Na4Ag2MnCl8 (I4/mmm), gap: HSE06, wavelength: 589, thickness: 500 | r²SCAN+rVV10 with independent particles and HSE06's gap, at 589 nm | real part of the refractive index at 589 nm (provided the direct gap exceeds the photon energy) 1.79 | double refraction at 589 nm (if that is longer than the direct-gap wavelength) 0.005
orthorhombic AlSbO4 (Pna21), gap: G0W0, wavelength: 589, thickness: 500 | r²SCAN+rVV10 with independent particles and G0W0's gap, at 589 nm | real part of the refractive index at 589 nm (provided the direct gap exceeds the photon energy) 1.86 | double refraction at 589 nm (if that is longer than the direct-gap wavelength) 0.056
orthorhombic ThTaMoO6 (Pna21), gap: HSE06, wavelength: 589, thickness: 500 | r²SCAN+U+rVV10 with independent particles and HSE06's gap, at 589 nm | real part of the refractive index at 589 nm (provided the direct gap exceeds the photon energy) 2.34 | double refraction at 589 nm (if that is longer than the direct-gap wavelength) 0.093